crystal & symmetry & method & effective mass of electrons [m_0] \\
\hline
trigonal PbLu2At2 & No. 164 & r²SCAN+rVV10 & 0.35 \\